Q: What does DFT-PBE give for hexagonal Co1 Li8 O6 in P6_3cm, no. 185?
A: The lattice constant a is 5.530 Å, the lattice constant c is 10.84 Å, the density is 2.434 g/cm³ and the mean distance to the nearest neighbour is 1.913 Å.

Q: What does DFT-PBE give for monoclinic Al2 As4 B1 Ga1 in Cm, no. 8?
A: The volume is 21.6 Å³/atom.

Task: estimate the DFT (r2SCAN) result for a sheet of Mo2 S1 Se3 (remark: doubtful).
Answer: ionization energy 5.47 eV

Q: What does DFT-PBEsol give for tetragonal Al8 Fe4 Y1 in I4/mmm, no. 139 (+1.6% biaxial strain in the (001) plane)?
A: The volume is 14.6 Å³/atom.